{"formula": "three-step thermal ALD of Mo on the Mo(110) surface with sequential MoCl4, CH3CH2I and H2 exposures", "case": "doses: 10 Pa for 2 s then 100 Pa for 10 s then 100 Pa for 10 s, with 5 s purges", "xc": "a mean-field microkinetic model on rev-vdW-DF2 (worse than guessing on published processes)", "remark": "this model missed its lab check; no growth of Mo; that may be false, as this functional puts deposition too far uphill", "net Mo growth per cycle at 100 °C [atoms/nm²]": 0.00, "net Mo growth per cycle at 200 °C [atoms/nm²]": 0.00}